DFT results

At the optB88-vdW//r2SCAN+rVV10 level, the reaction MoH(C5H5)2* + H2 → MoH2(C5H5)2* + H* (with that H on an atom that held the fragment) on amorphous SiO2 with 4.1 OH per nm², carrying the product of O-H* + MoCp2H2 → O-MoH(C5H5)2* + H2 (1.45 nm² cell) (remark: not checked against measurements; an approximate top, which may be no true saddle; one patch of a glass that a learned potential made; the precursor's own reaction is doubtful; the slab has a lower form) shows a reaction barrier from the adsorbed state of 1.22 eV and an apparent activation energy relative to the separated reactants of 1.06 eV. According to r2SCAN+rVV10, the reaction AsH3(g) + H* → AsH2* + H2(g) (exchange with a surface group; the two bonds swap partners) at a surface Si atom on H-covered Si(110) (1.25 nm² cell) (remark: not checked against measurements) has an energy barrier measured from the adsorbed state of 2.07 eV, a TS energy vs. separated reactants of 1.92 eV, an Eb,rev referenced to the adsorbed products of 2.31 eV and an overall barrier height, largest energy difference between any state and a later, higher one, counting desorption of 2.07 eV.